DFT results

| formula | symmetry | case | functional | remark | result |
|---|---|---|---|---|---|
| ZrSi2 | Cmcm | Nb on Zr's site | PBEsol on r²SCAN geometries | not checked against measurements | dissolution energy of Nb with elemental bulk Nb and Zr as reference states 0.94 eV |
| CuAu-I ordered In$_{0.5}$Ga$_{0.5}$As | P-4m2 | complex formed by a Sn-on-In substitution and a missing Ga atom, ordered alloy, ground-state structure in each charge state | HSE06 | not checked against measurements | P$_{min}$ (q = -1, E$_{F}$ at VBM), lowest principal value of the elastic dipole tensor P$_{ij}$ (P > 0 for expansion) -8.2 eV; intermediate principal component of the defect elastic dipole in charge state -1, Fermi energy at the valence-band maximum, positive for a defect that expands the host -4.1 eV; highest elastic dipole principal value for the defect with charge -1, Fermi level at the top of the valence band (expansion positive) -2.6 eV |
| amorphous In-Ga-O with In:Ga = 2:1 | - | O atom (bonded to 4 In; 3.49 Å from the defect) at interstitial H (charge +1; as a hydroxyl; nearest metals In at 2.6 Å, In at 2.6 Å, In at 2.8 Å, Ga at 2.8 Å and Ga at 3.0 Å) | LAK on r²SCAN geometries | such values missed their lab check; a learned potential made the glass; the sign means little, as η is near 1 | ¹⁷O quadrupolar coupling constant C_Q -1.81 MHz |
| hydrolysis of B-N in B(NH$_{2}$)(OH)-NHB(NH$_{2}$)$_{2}$ (boron nitride cluster model) by H2O, H$_{3}$PO$_{4}$-assisted, in aqueous solution | - | plus 3 explicit H2O, etchant conc. 1 M, proceeding associatively on a path other than the lowest found | r²SCAN-D4/SMD//B3LYP-D4 | this method missed its lab check | overall free-energy barrier ΔG‡ (25 °C, largest climb from the reactants or any earlier minimum) 35.4 kJ/mol |
| amorphous In-Ga-O with In:Ga = 1:1 | - | nearest metal to an H on metal at an O vacancy holding two H (charge +2) | r²SCAN ΔSCF | not checked against measurements; a learned potential made the glass; without the cell's charged background, about 0.2 eV higher per unit of positive charge; some sites aren't minima in HSE06 | mean Ga 2p core-level binding-energy shift over 7 Ga sites (relative to the Ga mean in the defect-free film) 0.32 eV; minimum Ga 2p core-level binding-energy shift over 7 Ga sites (relative to the Ga mean in the defect-free film) 0.14 eV; highest Ga 2p core-level shift among 7 Ga sites, relative to the mean Ga 2p binding energy of the defect-free film 0.78 eV |
| monoclinic Ga$_{2}$O$_{3}$ | - | complex formed by an In-on-Ga substitution and a Mg-on-Ga substitution, charge 0, spin 1/2, on the Ga site with 6 O at a mean 2.00 Å and the Ga site with 6 O at a mean 2.00 Å, about C1 symmetry, nucleus: O with 2 Ga at 1.80 to 1.82 Å and 1 Mg at 1.97 Å, 2.87 Å from the atom with the most spin | HSE06 | - | smallest-magnitude principal value of the ¹⁷O hyperfine tensor 0.11 MHz; intermediate-magnitude principal value of the ¹⁷O hyperfine tensor 0.27 MHz; principal component of A(¹⁷O) with the largest absolute value -15.3 MHz; core spin-polarisation contribution to A$_{iso}$(¹⁷O) 4.07 MHz |
| surface reaction PO(ads) → O(ads) + P(ads) on Pt(111) | - | - | harmonic transition-state theory on r²SCAN+rVV10//rev-vdW-DF2 | the same calculation in rev-vdW-DF2 missed its lab check on barriers | log10 of the forward rate coefficient in s⁻¹ at 200 °C -11.8; log10 of the forward rate coefficient in s⁻¹ at 300 °C -7.5; log10 of the forward rate coefficient in s⁻¹ at 400 °C -4.5; log10(k$_{rev}$/s⁻¹) at 300 °C, per site at unit coverages 1.6 |
| extra Cl atom at the dangling bond of a Si atom bound to three C atoms in the vicinity of the Al$_{2}$O$_{3}$/4H-SiC(0001) interface | - | 0.9 Å inside 4H-SiC from interface 1, Al$_{2}$O$_{3}$/4H-SiC on the (0001) Si face | HISS | one site in one model; the site was built around H, so may be tight; a lower structure may be missing; not checked against measurements | passivation energy (negative if exothermic) relative to molecular Cl$_{2}$, for E$_{F}$ at the 4H-SiC mid-gap -1.45 eV; defect passivation reaction energy from HCl evolving 1/2 H$_{2}$, exothermic negative, E$_{F}$ at midgap of 4H-SiC -0.43 eV |